First-principles data

Q: What does r2SCAN give for CuSiO3 in Pmma, #51?
A: The reduction limit against Li is 2.93 V and the capacity for Li of the first step of reduction is 192 mAh/g.

Q: What does r2SCAN+U give for iron fluoride (FeF4) in Fdd2, #43 (metal: Li, start: crystal) (remark: the crystal is unstable)?
A: The reduction limit against Li is 7.51 V.

Q: What does r2SCAN give for lithium niobium oxide (Li3NbO4) in P-3m1, #164 (metal: Li)?
A: The reduction limit against Li is 0.90 V, the capacity for Li of the first step of reduction is 60 mAh/g, the oxidation limit against Li is 3.52 V and the capacity for Li of the first step of oxidation is 302 mAh/g.

Q: What does r2SCAN give for lithium copper gold fluoride (LiCu2AuF8) in P-1, #2 (metal: Li)?
A: The reduction limit against Li is 4.62 V, the capacity for Li of the first step of reduction is 166 mAh/g, the oxidation limit against Li is 5.53 V and the capacity for Li of the first step of oxidation is 33 mAh/g.